Calculated properties

| crystal | system | functional | remark | result |
|---|---|---|---|---|
| solid Ga(C8H19Sb)(tBu)3 (C8H19Sb has SMILES C[CH2][Sb]([CH2]C)[C](C)(C)C) | molecular crystal, space group P21/c, 4 formula units per primitive cell | PBE0-D4//rev-vdW-DF2 | the same calculation in rev-vdW-DF2 missed its lab check on differences between like compounds | vibrationless sublimation energy Δ_subE at 0 K 103.3 kJ/mol; approximate solid-to-gas enthalpy change at 298 K (static energy change − 2RT) 98.3 kJ/mol; static sublimation energy (D4 dispersion term only) 122.2 kJ/mol |
| sublimation 1/2 Zn2(C10H14NO)2(Et)2(s) → ZnC12H19NO(g) (C10H14NO has SMILES Cc1cccc(CC(C)(C)[O-])n1) | molecular crystal, space group P1, 1 formula unit per primitive cell | rev-vdW-DF2 | this method missed its lab check on differences between like compounds; this functional's sublimation energies depend on the pseudopotentials | vibrationless sublimation energy Δ_subE at 0 K 156.9 kJ/mol; approximate solid-to-gas enthalpy change at 298 K (static energy change − 2RT) 151.9 kJ/mol |
| solid Ga2(C10H22N2O2)(iPr)4 (C10H22N2O2 has SMILES CC(C)(C)N([O-])CCN([O-])C(C)(C)C) | crystalline molecular solid, P21/c symmetry, primitive-cell Z = 4 | r2SCAN+rVV10//rev-vdW-DF2 | the same calculation in rev-vdW-DF2 missed its lab check on differences between like compounds | vibrationless sublimation energy Δ_subE at 0 K 148.6 kJ/mol; approximate solid-to-gas enthalpy change at 298 K (static energy change − 2RT) 143.7 kJ/mol |
| solid C3H6Cl6Si3 (SMILES Cl[Si]1(Cl)C[Si](Cl)(Cl)C[Si](Cl)(Cl)C1) | crystalline molecular solid, P-1 symmetry, primitive-cell Z = 2 | PBE0-D4//rev-vdW-DF2 | the same calculation in rev-vdW-DF2 missed its lab check on differences between like compounds | vibrationless sublimation energy Δ_subE at 0 K 103.1 kJ/mol; ΔH_sub(298 K) 98.6 kJ/mol; static sublimation energy (D4 dispersion term only) 116.1 kJ/mol |
| crystalline SiBr4 | crystalline molecular solid, P21/c symmetry, primitive-cell Z = 4 | r2SCAN+rVV10//rev-vdW-DF2 | the same calculation in rev-vdW-DF2 missed its lab check on differences between like compounds | vibrationless sublimation energy Δ_subE at 0 K 58.5 kJ/mol; ΔH_sub(298 K) 53.7 kJ/mol |
| solid Os3(C5HF6N2)(CO)10H (C5HF6N2 has SMILES FC(F)(F)c1cc(C(F)(F)F)[n-]n1) | crystalline molecular solid, P21/c symmetry, primitive-cell Z = 4 | r2SCAN-D4//rev-vdW-DF2 | the same calculation in rev-vdW-DF2 missed its lab check on differences between like compounds | vibrationless sublimation energy Δ_subE at 0 K 125.1 kJ/mol; approximate solid-to-gas enthalpy change at 298 K (static energy change − 2RT) 120.1 kJ/mol; static sublimation energy (D4 dispersion term only) 88.6 kJ/mol |
| sublimation Al(C7H18N2)H3(s) → Al(C7H18N2)H3(g) (C7H18N2 has SMILES CN(C)CCCN(C)C) | chain structure, space group Pbca, 8 formula units per primitive cell | PBE0-D4//rev-vdW-DF2 | the same calculation in rev-vdW-DF2 missed its lab check on differences between like compounds | vibrationless sublimation energy Δ_subE at 0 K 114.3 kJ/mol; approximate solid-to-gas enthalpy change at 298 K (static energy change − 2RT) 109.3 kJ/mol; static sublimation energy (D4 dispersion term only) 74.5 kJ/mol |
| solid Zr(C9H16NO2)2(NEt2)2 (C9H16NO2 has SMILES COCCCN=C(C)C=C(C)[O-]) | molecular crystal, space group C2/c, 2 formula units per primitive cell | r2SCAN+rVV10//rev-vdW-DF2 | the same calculation in rev-vdW-DF2 missed its lab check on differences between like compounds | vibrationless sublimation energy Δ_subE at 0 K 169.1 kJ/mol; approximate solid-to-gas enthalpy change at 298 K (static energy change − 2RT) 164.2 kJ/mol |
| sublimation 1/2 Zn2(C14H25N2Si)2(Me)2(s) → ZnC15H28N2Si(g) (C14H25N2Si has SMILES CC(C)C(C)(C)[Si](C)(C)[N-]Cc1ccccn1) | crystalline molecular solid, P21/c symmetry, primitive-cell Z = 2 | PBE0-D4//rev-vdW-DF2 | the same calculation in rev-vdW-DF2 missed its lab check on differences between like compounds | vibrationless sublimation energy Δ_subE at 0 K 135.6 kJ/mol; approximate solid-to-gas enthalpy change at 298 K (static energy change − 2RT) 130.7 kJ/mol |
| sublimation Zn2(C8H18NO)2(Et)2(s) → Zn2(C8H18NO)2(Et)2(g) (C8H18NO has SMILES CC(CC(C)(C)[O-])N(C)C) | molecular crystal, space group P-1, Z = 1 in the primitive cell | r2SCAN+rVV10//rev-vdW-DF2 | the same calculation in rev-vdW-DF2 missed its lab check on differences between like compounds | vibrationless sublimation energy Δ_subE at 0 K 146.8 kJ/mol; ΔH_sub(298 K) 143.3 kJ/mol |
| solid Ga(tBu-dad)I2 | molecular solid, SG P21, 2 f.u./primitive cell | rev-vdW-DF2 | this method missed its lab check on differences between like compounds; this functional's sublimation energies depend on the pseudopotentials | vibrationless sublimation energy Δ_subE at 0 K 108.2 kJ/mol; approximate solid-to-gas enthalpy change at 298 K (static energy change − 2RT) 103.2 kJ/mol; E(unrelaxed isolated molecule) − E(crystal per molecule) 110.1 kJ/mol; negative of the monomer deformation energy in the crystal (−E_def) -1.9 kJ/mol |
| the sublimation 1/2 In2(dmae)2(Me)4(s) → InC6H16NO(g) | molecular crystal, space group Pccn, 4 formula units per primitive cell | PBE0-D4//rev-vdW-DF2 | the same calculation in rev-vdW-DF2 missed its lab check on differences between like compounds | vibrationless sublimation energy Δ_subE at 0 K 128.5 kJ/mol; approximate solid-to-gas enthalpy change at 298 K (static energy change − 2RT) 123.5 kJ/mol |
| sublimation Al2(C7H10F6NO2)2(Me)4(s) → Al2(C7H10F6NO2)2(Me)4(g) (C7H10F6NO2 has SMILES COCCNCC([O-])(C(F)(F)F)C(F)(F)F) | molecular crystal, SG P21/c, 2 f.u./primitive cell, hypothetical packing modeled on the In analog | r2SCAN+rVV10//rev-vdW-DF2 | the same calculation in rev-vdW-DF2 missed its lab check on differences between like compounds | vibrationless sublimation energy Δ_subE at 0 K 171.0 kJ/mol; ΔH_sub(298 K) 166.3 kJ/mol |
| solid Zr(C13H14)Br2 (C13H14 has SMILES CC(C)(c1ccc[cH-]1)c1ccc[cH-]1) | crystalline molecular solid, P21/m symmetry, primitive-cell Z = 2 | PBE0-D4//rev-vdW-DF2 | the same calculation in rev-vdW-DF2 missed its lab check on differences between like compounds | vibrationless sublimation energy Δ_subE at 0 K 112.2 kJ/mol; ΔH_sub(298 K) 108.1 kJ/mol; static sublimation energy (D4 dispersion term only) 100.8 kJ/mol |
| solid Cu(C7H10F6NO2)2 (C7H10F6NO2 has SMILES COCCNCC([O-])(C(F)(F)F)C(F)(F)F) | molecular crystal, space group P-1, 3 formula units per primitive cell | rev-vdW-DF2 | this method missed its lab check on differences between like compounds; this functional's sublimation energies depend on the pseudopotentials | vibrationless sublimation energy Δ_subE at 0 K 160.6 kJ/mol; ΔH_sub(298 K) 155.1 kJ/mol; E(unrelaxed isolated molecule) − E(crystal per molecule) 182.0 kJ/mol; negative of the monomer deformation energy in the crystal (−E_def) -21.5 kJ/mol |
| Al2Br6 sublimation to AlBr3 vapor (per 1/2 mol of Al2Br6) | crystalline molecular solid, P21/c symmetry, primitive-cell Z = 2 | rev-vdW-DF2 | this method missed its lab check on differences between like compounds; this functional's sublimation energies depend on the pseudopotentials | vibrationless sublimation energy Δ_subE at 0 K 105.3 kJ/mol; ΔH_sub(298 K) 100.5 kJ/mol |